DFT results

Formula, Space group, Case, Functional, Remark, Electron affinity [eV], experiment
NaSbO2, C2/c, "(001) surface, 10.9 Å film", vdW-DF-cx, -, 3.0, -
monoclinic SnSSe, "C2/m, #12", "two-dimensional structure, 1 ML", PBEsol+D3, -, 5.3, -
MgBe2As2, P-3m1, "(11-20) surface, 7.5 Å film", PBEsol, -, 3.8, -
rhombohedral Y₂GeI₂, "R3̄m, #166", "two-dimensional structure, 3 monolayers", LDA, -, 4.7, -
orthorhombic ordered Sn₀.₅Si₀.₅O₂(010), "Cmmm, #65", slab thickness = 15.9 Å, PBE0@PBE, -, 4.6, -
monoclinic Hf₃S₅Se, "Cm, #8", "two-dimensional structure, 1 ML", vdW-DF-cx, doubtful, 5.2, -
α-SnO, -, "two-dimensional structure, 3 monolayers", LDA, -, 4.0, "SnO (P4/nmm): electron affinity = 3.8 eV (printed film about 4 nm thick, UPS)"
GaS, P-6m2, "sheet, 2 layers", LDA, -, 4.0, -
monoclinic ordered Sn₀.₂₅Si₀.₇₅(100), "P2/m, #10", "H-passivated thin film, t = 11.4 Å", SCAN, -, 3.9, -
cubic Ag₂O(111), -, slab thickness = 10.9 Å, revPBE, -, 4.6, -
rhombohedral GeBi₂Te₄, "R3m, #160", "two-dimensional structure, 1 ML", r2SCAN+rVV10, doubtful, 4.8, -
rhombohedral ordered Ba₀.₅Sr₀.₅FI(112̄0), "R3̄m, #166", slab thickness = 6.4 Å, PBEsol, -, 2.3, -
orthorhombic ordered Mg₀.₅Zn₀.₅O(100), "Pmmn, #59", slab thickness = 6.1 Å, PBE, "doubtful: the cells may differ in a second way, such as a distortion that only some of them made, so their differences needn't come from the stated change", 2.8, -
trigonal ordered In₀.₅Ga₀.₅S₀.₅Se₀.₅, "P3m1, #156", "two-dimensional structure, 1 ML", HSE06@PBE, doubtful, 4.2, -
Ge2Sb2Se5, P-3m1, "sheet, 2 layers", LDA, -, 5.0, -
rhombohedral Sb₂S₃, "R3̄m, #166", "two-dimensional structure, 3 monolayers", LDA, -, 5.5, -